{"formula": "aminated (001) surface of monoclinic HfO2 with 3.8 bridging NH2 and 3.8 bridging OH groups per nm²", "case": "reacted HCOOH (split into CHO2 (on Hf) and H (on N)), adsorbed at a surface density of 0.95 × 10¹⁴ per cm²", "xc": "r²SCAN on r²SCAN+rVV10 geometries", "remark": "the surface is metastable, as it has a lower form; other products may be lower", "shift of the vacuum level by the adsorbate (relative to the adsorbate-free surface) [eV]": -0.49}
{"formula": "pristine monoclinic ZrO2(-111)", "case": "adsorbed product of the step ZnEt* → Zn* + Et* (earlier: ZnEt2 dissociates at its bond to Et), adsorbed at a surface density of 0.75 × 10¹⁴ per cm²", "xc": "r²SCAN on r²SCAN+rVV10 geometries", "remark": "the product may have lower forms", "shift of the vacuum level by the adsorbate (relative to the adsorbate-free surface) [eV]": -0.31}
{"formula": "hydroxylated α-cristobalite SiO2(101) (single silanols, 4.9 OH/nm²)", "case": "reacted atomic F (turned into HF (with H from the slab, with no bond to the surface)), adsorbed at a surface density of 0.61 × 10¹⁴ per cm²", "xc": "r²SCAN on r²SCAN+rVV10 geometries", "remark": "other products may be lower", "shift of the vacuum level by the adsorbate (relative to the adsorbate-free surface) [eV]": 0.15}
{"formula": "pristine β-Si3N4(0001)", "case": "intact adsorbed SiMe2(NMe2)2, adsorbed at a surface density of 0.67 × 10¹⁴ per cm²", "xc": "r²SCAN on r²SCAN+rVV10 geometries", "remark": "the surface is metastable, as it has a lower form; at best metastable, as a reacted form is lower", "shift of the vacuum level by the adsorbate (relative to the adsorbate-free surface) [eV]": -1.43}